Calculated properties

MgNi14Ir [Amm2] / r2SCAN + spin-orbit coupling / magnetocrystalline anisotropy energy per unit volume 0.45 MJ/m³ / magnetic anisotropy energy (MAE) 0.033 meV per magnetic atom / magnetic anisotropy field H_K 1.7 T / magnetic hardness parameter 1.14 / BH_max limit 87 kJ/m³
Mn2SnS6 [C2/m] / r2SCAN + spin-orbit coupling / magnetocrystalline anisotropy energy per unit volume 0.0069 MJ/m³ / magnetic anisotropy energy (MAE) 0.0039 meV per magnetic atom